Calculated properties

rev-vdW-DF2 gives an ordered monolayer of the alkyne C12H5F17 (R-C≡CH → RCC* + ½ H2, R = 1H,1H,2H,2H-perfluorodecyl) on clean (100) facet of TiN (molecules packed at 2.8 per nm², 1 to a cell) a number of gauche bonds in the tails of 0 per cell, a mean number of bonds to the surface of 3 per molecule and a mean bond length from the molecule's C to the surface's Ti of 2.43 Å.
rev-vdW-DF2 predicts that an ordered monolayer of the sulfonic acid C4H10O3S (R-SO3H → RSO3* + H*, R = butyl, H* on a surface anion) on pristine (110) surface of rutile TiO2 (molecules packed at 2.61 per nm², 1 to a cell) (remark: sensitive to the slab's thickness) has a number of gauche bonds in the tails of 0 per cell, a mean number of bonds to the surface of 2 per molecule and a mean bond length from the molecule's O to the surface's Ti of 2.14 Å.